{"formula": "TiN(111) bearing a full monolayer of O on the next N sites, one third of them capped with H, vs. amorphous SiO₂ at 4.1 OH/nm²", "case": "initial uptake of Hf(NO3)4 with no inhibitor, precursor supplied at 10 Pa", "xc": "transition-state theory on r2SCAN+rVV10 (no better than guessing on published processes)", "remark": "this method missed its lab check on sticking probabilities; first steps on ideal surfaces, not a film's selectivity; one patch of a glass that a learned potential made; the limits are for a further step that takes 1 s or no time; the slab has a lower form; this approach missed its lab check on selectivity; uptake on oxidised TiN is rough", "lower limit of log10(uptake rate on oxidized TiN / uptake rate on SiO₂) at 150 °C": 0.0, "lower limit of log10(uptake rate on oxidized TiN / uptake rate on SiO₂) at 250 °C": 1.6, "upper bound on log10(r_ox-TiN/r_SiO₂) at 150 °C": 1.8, "upper bound on log10(r_ox-TiN/r_SiO₂) at 250 °C": 2.6}